At the r2SCAN+SOC level, a Hf-on-W substitution in Rh3W [P63/mmc, #194] (substitution level 1/6) (remark: doubtful: the average over energy may be far from the value at the Fermi level itself, and can even change the other way) shows a N(E) within ~0.4 eV of EF of 0.655 states/eV per atom.
According to DFT-HSE06, BiCoNb3 [P21/m, #11] has a cell volume per atom of 18 Å³/atom.
According to DFT-PBEsol, the (110) CeMg surface [Pm-3m, #221] (8.0 Å thin film) has a largest local spin magnetic moment μ_spin of 1.031 μ_B.
According to SCAN+rVV10, the (110) AlPtCoIr surface [P4mm, #99] (7.8 Å thin film) has a net magnetization of 0.6 Bohr magnetons per atom.